Simulation summary

formula; system; theory; remark; result
Si(CH3)3(OC(CH3)(CHC(CH3)(O)))* → acac* + Si(CH3)3* on Pt(111); acac: acetylacetonate; harmonic transition-state theory on RPBE//rev-vdW-DF2; -; "log10 of the backward rate constant in s⁻¹ (300 °C, per site at unit coverages) -2.0; log10 of the reaction probability per collision from the gas (300 °C) -27.5"
the reaction WO2Cl2* + AlH2* → AlH2Cl* + WO2Cl* on W(110); -; harmonic transition-state theory on optB88-vdW//rev-vdW-DF2; "the same calculation in rev-vdW-DF2 missed its lab check on barriers; an earlier saddle may be higher"; log10 of the backward rate constant in s⁻¹ (300 °C, per site at unit coverages) 4.4
Ru(CO)4(a) → Ru(CO)3(a) + CO(a), RuAl(110), Al/Ru termination; -; harmonic transition-state theory on RPBE//rev-vdW-DF2; "the barrier may be far too high, as the path may not begin at the reactant's lowest pose; it probably has a faster way to split; the saddle is mainly another motion than the bond's breaking; further bonds break past the saddle"; "log10 of the backward rate constant in s⁻¹ (300 °C, per site at unit coverages) 10.8; log10 of the reaction probability per collision from the gas (300 °C) 0.0"
loss of one Cl atom from adsorbed Al(CH3)3Cl to the Ni(111) surface, leaving Al(CH3)3* and Cl*; -; harmonic transition-state theory on r2SCAN+rVV10//rev-vdW-DF2; "the same calculation in rev-vdW-DF2 missed its lab check on barriers; further bonds break past the saddle"; log10 of the backward rate constant in s⁻¹ (300 °C, per site at unit coverages) 10.7
H2O2* dissociation to OOH* and H* on the Ir(111) surface with 1.9 preadsorbed EtCp ligands per nm²; 1.61 nm² surface supercell; harmonic transition-state theory on RPBE//rev-vdW-DF2; an adsorbed state may be short-lived; log10 of the backward rate constant in s⁻¹ (300 °C, per site at unit coverages) 4.2
CH3CH2OH* dissociation into CH2CH2OH* + H* on the Rh(111) surface at an acac coverage of 1.9 nm⁻²; 1.57 nm² cell, acac: acetylacetonate; harmonic transition-state theory on RPBE//rev-vdW-DF2; -; log10 of the backward rate constant in s⁻¹ (300 °C, per site at unit coverages) 6.6
H-transfer step H2O2(ad) + hfac(ad) → OOH(ad) + hfacH(ad) on the (111) facet of Cu; Hhfac: hexafluoroacetylacetone (enol), hfac: hexafluoroacetylacetonate; harmonic transition-state theory on r2SCAN+rVV10//rev-vdW-DF2; the same calculation in rev-vdW-DF2 missed its lab check on barriers; log10 of the backward rate constant in s⁻¹ (300 °C, per site at unit coverages) 13.1
surface reaction MoCl4* + SiI3* ⟶ MoCl3* + SiClI3* on the Si-terminated Mo5Si3(110) slab; -; harmonic transition-state theory on RPBE//rev-vdW-DF2; "close to its periodic image, so may depend on the cell's size; the barrier may be far too high, as the path may not begin at the reactant's lowest pose; the path may not begin at the reactant's pose; only an estimate, as no saddle converged; further bonds break past the saddle"; log10 of the backward rate constant in s⁻¹ (300 °C, per site at unit coverages) -12.2
the reaction CH2CHCHC* → CHCHCHC* + H* on Al/Cu-terminated θ-CuAl2(101); -; harmonic transition-state theory on r2SCAN+rVV10//rev-vdW-DF2; the same calculation in rev-vdW-DF2 missed its lab check on barriers; log10 of the backward rate constant in s⁻¹ (300 °C, per site at unit coverages) 5.8
reaction SiH2I2* → SiH2I* + I* on Si-terminated PtSi(011) (axes b < a < c) precovered with 4.4 PF3 per nm²; 1.58 nm² surface supercell; harmonic transition-state theory on RPBE//rev-vdW-DF2; "the layer rearranges into a lower form than its reference; an adsorbed state may be short-lived; the surface itself rearranges; the layer rearranges into a higher form than its reference, and a lower one may exist; the layer has a lower arrangement that the search missed; the search may have missed a lower arrangement of the layer"; log10 of the backward rate constant in s⁻¹ (300 °C, per site at unit coverages) 2.8
Langmuir–Hinshelwood step HI* + F* → HF* + I* on the (0001) surface of Ru precovered with 11.8 F per nm²; 1.02 nm² surface supercell; harmonic transition-state theory on optB88-vdW//rev-vdW-DF2; "the same calculation in rev-vdW-DF2 missed its lab check on clean surfaces' barriers; an adsorbed state may be short-lived; the barrier may be far too high, as the top wasn't joined to the reactant; a lower path, on which other bonds change too, may exist; no saddle, as the path falls straight to the products"; log10 of the backward rate constant in s⁻¹ (300 °C, per site at unit coverages) -6.0
reaction Co(CH3N(CH3)CH2CHN(CH3)CH3)Cl* → CoCl* + CH3N(CH3)CH2CHN(CH3)CH3* on Co(0001); -; harmonic transition-state theory on RPBE//rev-vdW-DF2; "a lower minimum than the products' lies just after the saddle; an earlier saddle may be higher"; log10 of the backward rate constant in s⁻¹ (300 °C, per site at unit coverages) 4.9